Calculated properties

Q: What does hybrid DFT (HSE06) give for tetragonal Fe8Co2GaSn (space group I4/mmm) (remark: doubtful: it relaxed to a cell whose proportions differ from the given one's by over 8%)?
A: The D(E) averaged from about 0.4 eV below to about 0.4 eV above E_F is 0.336 states/eV per atom, the spin polarization near the Fermi level is -32.41 % and the largest atomic spin magnetic moment is 3.244 μB.

Q: What does optB88-vdW give for tetragonal InTi3Ag2 (space group P4/mmm)?
A: The D(E) averaged from about 0.4 eV below to about 0.4 eV above E_F is 1.200 states/eV per atom, the spin polarization near the Fermi level is 0.81 % and the largest atomic spin magnetic moment is 0.731 μB.

Q: What does r²SCAN+rVV10+SOC give for cubic In4Sn4BiSb3 (space group P-43m) (remark: doubtful)?
A: The D(E) averaged from about 0.4 eV below to about 0.4 eV above E_F is 0.461 states/eV per atom.

Q: What does rVV10 give for CGe12Si3 (space group P3m1)?
A: The D(E) averaged from about 0.4 eV below to about 0.4 eV above E_F is 0.079 states/eV per atom.

Task: estimate the r²SCAN+SOC result for monoclinic ordered Cu5Sn0.5Ge0.5 (space group C2/m).
Answer: D(E) averaged from about 0.4 eV below to about 0.4 eV above E_F 0.277 states/eV per atom and ΔE_mix vs. Cmmm Cu5Ge and Cmmm Cu5Sn 7.094 meV atom⁻¹

Q: What does MS-PBEl give for Si2CGe (space group Fmm2)?
A: The D(E) averaged from about 0.4 eV below to about 0.4 eV above E_F is 0.046 states/eV per atom.

Task: estimate the DFT (r2SCAN) result for monoclinic ZrNbPd2Ga2 (space group Pm).
Answer: D(E) averaged from about 0.4 eV below to about 0.4 eV above E_F 0.521 states/eV per atom, maximum zone-centre phonon frequency ω_max of the modelled cell 251.5 cm^-1 and ΔE_mix vs. I4mm NbPdGa and I4mm ZrPdGa 5.763 meV atom⁻¹

Task: estimate the rVV10 result for trigonal PtSSe (space group P3m1) (P = 6 GPa).
Answer: D(E) averaged from about 0.4 eV below to about 0.4 eV above E_F 0.259 states/eV per atom